According to RPBE, WMo7N12 (space group Cm) (compare: mixture) has a volume calculated with the RPBE functional of 10.25 Å3/atom and a RPBE formation energy of -0.198 eV atom⁻¹. According to r²SCAN, YIr2Si2 (space group I4/mmm) has a ΔE_f of -1.2 eV atom⁻¹.